DFT results

Task: estimate the transition-state theory on r²SCAN+rVV10 result for one He atom in borosilicate glass with four B to 15 Si (modelled as Si30B8O72) (at one cell's bottleneck, in a ring of 8 Si, 2 B and 10 O atoms, centred 1.99 Å from the nearest atom of the undisturbed glass, closest contact He to O 2.23 Å) (remark: not checked against measurements; the glass is a bond-switching model; uncertain by an order of magnitude or more; a real film may be far more permeable).
Answer: common logarithm of that cell's permeation coefficient in mol/(m s Pa) for a dilute gas at 25 °C -19.6, common logarithm of that cell's permeation coefficient in mol/(m s Pa) for a dilute gas at 200 °C -17.2, common logarithm of that cell's permeation coefficient in mol/(m s Pa) for a dilute gas at 400 °C -15.9 and common logarithm of that cell's permeation coefficient in mol/(m s Pa) for a dilute gas at 900 °C -14.7